{"compound": "Cs₂Sb₄O₁₁", "space_group": "#12", "method": "r2SCAN", "O 2p electron count per atom (filled states)": 5.1, "DOS-weighted average of E − E_VBM over occupied O 2p states [eV]": -1.97}
{"compound": "PuPa₃Li₄Se₈", "space_group": "#166", "method": "r2SCAN", "calculated electronic band gap [eV]": 0.08}
{"compound": "GaCu₃La₂", "space_group": "#69", "method": "r2SCAN", "volume per atom [A^3/atom]": 21.6}
{"compound": "Cr₂MnCsO₈", "space_group": "#2", "method": "r²SCAN+U", "conduction-band density-of-states effective mass [m_e]": 15, "electron effective density of states (Nc) at 300 K [cm^-3]": 1.5e+21, "spacing of the two lowest conduction bands in the spin channel of the CBM [eV]": 0.69, "m_h [m_e]": 13, "hole DOS mass m_dh [m_e]": 8.8, "effective density of states for holes at T = 300 K [cm^-3]": 6.5e+20}
{"compound": "SnCo₂Y₂C", "space_group": "#71", "method": "r2SCAN", "unscreened Drude plasma energy [eV]": 3.30, "lowest principal unscreened plasma frequency [eV]": 2.75, "lowest bulk plasmon energy [eV]": 15.01, "solar absorptance α_s (opaque) [%]": 50, "visible light transmission (VLT) through a 10 nm film [%]": 31, "hyperbolic window width [eV]": 0.00}
{"compound": "IrCuTlBr₆", "space_group": "#5", "method": "r²SCAN+rVV10", "formation energy [eV atom⁻¹]": -0.47}
{"compound": "Li2(OH)I", "space_group": "Pnma", "method": "r2SCAN", "electron effective mass m* [m_e]": 0.43}
{"compound": "GaZn₂RhSc₄", "space_group": "#166", "method": "r2SCAN", "interband ε_2 at 0.5 eV": 62, "interband ε_2 at 0.75 eV": 46, "interband ε_2 at 1 eV": 23, "interband ε_2 at 1.25 eV": 19, "interband ε_2 at 1.5 eV": 17, "interband ε_2 at 2 eV": 14}